DFT results

RbBr$_2$I [P4/mmm] | PBEsol (remark: doubtful) | CBM effective mass: 0.15 m_0
ordered W$_{0.5}$Mo$_{0.5}$Te$_2$, sheet | PBE | CBM effective mass: 0.43 m_0